## GSO (Gd2SiO5)
r²SCAN results
energy of formation: -3.57 eV/atom

## Ca10(AsO4)6(O2) (space group P1)
r2SCAN+rVV10 results
net moment: 0.00 μB/atom

## Pt2SbTe3 (space group P-1)
r²SCAN results
bulk modulus: 50 GPa

## EuCu16Cd7Sn8Te24S8 (space group Cm)
r2SCAN+rVV10 results
remark: the magnetic order is undecided
largest atomic moment: 6.75 μB
magnetisation: 0.05 T
lead of parallel spins over the best other order: 0.0 meV per magnetic atom